DFT results

Cs2P2S6 (No. 71); r2SCAN+rVV10; conduction-band effective mass along c 0.79 mₑ; effective electron mass in the a direction 1.1 mₑ; me*[010] 4.6 mₑ
ilmenite-type LiO3Ta; DFT-r2SCAN; effective mass of electrons in the (001) plane 3.1 mₑ; conduction-band effective mass along c 11 mₑ
AgAlO6Si2 (No. 15); DFT-r2SCAN; electron effective mass me* at 12° from the (001) normal 0.54 mₑ; me*[010] 0.66 mₑ; electron effective mass me* at 12° from a 0.69 mₑ
RbIrO4 (C2/c); DFT-r2SCAN; electron effective mass at 12° from the c axis 6.8 mₑ; effective mass of electrons at an angle of 12° to the normal of the (100) plane 8.6 mₑ
AcI4Tl (No. 12); r2SCAN+rVV10; me*[010] 0.41 mₑ; effective electron mass in the a direction 0.84 mₑ; effective mass of electrons along the ab-plane normal 28 mₑ
CaCl6MnNa2 (No. 146); r2SCAN+U+rVV10; effective mass of electrons in the (001) plane 19 mₑ; conduction-band effective mass along c 18 mₑ
Tl2PtS2 (Pbam); DFT-r2SCAN; conduction-band effective mass along c 0.25 mₑ; me*[010] 0.60 mₑ; effective electron mass in the a direction 0.74 mₑ
GaHoI6Rb2 (No. 148); r2SCAN+rVV10; effective mass of electrons in the (001) plane 0.59 mₑ; conduction-band effective mass along c 0.65 mₑ
Cl6CuKZr (No. 163); r2SCAN+rVV10; effective mass of electrons in the (001) plane 6.3 mₑ; conduction-band effective mass along c 26 mₑ
Ag2Br8Pu (No. 12); r2SCAN+rVV10; electron effective mass at 5° from the c axis 4.2 mₑ
PtS4U2 (No. 43); DFT-r2SCAN; me*[010] 2.6 mₑ; conduction-band effective mass along c 3.7 mₑ; effective electron mass in the a direction 4.5 mₑ
MnVO4·H2O (No. 15); r2SCAN+U; me*[010] 0.95 mₑ; electron effective mass at 3° from the c axis 1.2 mₑ; effective mass of electrons at an angle of 3° to the normal of the (100) plane 14 mₑ